Calculated properties

## PdHgF6 (space group R-3), on the lattice of NiHgF6
r2SCAN meta-GGA results
remark: without LO-TO splitting
highest zone-center phonon frequency: 598 cm⁻¹

## tetragonal Al2 Ba1 O4 (space group I41/a)
DFT (PBEsol) results
remark: without LO-TO splitting
highest zone-center phonon frequency: 702 cm⁻¹

## tetragonal Ag1 Ga1 Mg2 O4 (space group I-42m)
r2SCAN meta-GGA results
remark: without LO-TO splitting
highest zone-center phonon frequency: 651 cm⁻¹

## cubic Ba2 O6 Rh1 Ta1 (space group Fm-3m)
HSE06 hybrid DFT results
remark: without LO-TO splitting
highest zone-center phonon frequency: 829 cm⁻¹

## cubic N1 Ni6 Zn2 (space group Fm-3m)
PET-OMat-S (machine-learned potential) results
remark: without LO-TO splitting
highest zone-center phonon frequency: 601 cm⁻¹

## Sr2PbSe3 (space group P-3m1)
r2SCAN meta-GGA results
remark: without LO-TO splitting
highest zone-center phonon frequency: 182 cm⁻¹

## tetragonal Ba2 Ir1 N1 Zn1 (space group P4/mmm), uniaxial [110] strain of -2%
rev-vdW-DF2 results
remark: without LO-TO splitting
highest zone-center phonon frequency: 782 cm⁻¹

## cubic Ca1 Lu2 O4 (space group Fd-3m)
PET-OMat-S+D3(BJ) (machine-learned potential) results
remark: without LO-TO splitting
highest zone-center phonon frequency: 586 cm⁻¹

## tetragonal Ni2 Si2 Yb1 (space group I4/mmm), biaxially strained by +1.5% in the (100) plane
MACE-MPA-0 (machine-learned potential) results
remark: without LO-TO splitting
highest zone-center phonon frequency: 335 cm⁻¹

## tetragonal Ag1 Br4 Cu2 (space group I-4), in the unit cell of AgCu2I4
GFN1-xTB (tight binding) results
remark: without LO-TO splitting
highest zone-center phonon frequency: 194 cm⁻¹

## tetragonal Al3 As2 Cu1 Te2 (space group P-4m2), in the unit cell of CuGa3As2Te2
r2SCAN meta-GGA results
remark: without LO-TO splitting
highest zone-center phonon frequency: 379 cm⁻¹

## CaH4Se2Br2 (space group C2/m)
HSE06 hybrid DFT results
remark: without LO-TO splitting
highest zone-center phonon frequency: 2406 cm⁻¹